Computed values

Formula  Symmetry  System  Theory  Density of states within about 0.4 eV of the Fermi level [states/eV per atom]  Spin polarisation near the Fermi level [%]  Net spin moment of the cell [μB]  Largest spin moment on one atom [μB]
Fe₃Pt₂Pd₂Ni₃  P4mm  cobalt atom occupying a nickel lattice site (next to 4 Fe, 4 Ni and 4 Pt), Co doping level: 16.7%  DFT (LDA)  1.191  -37.75  23.79  2.820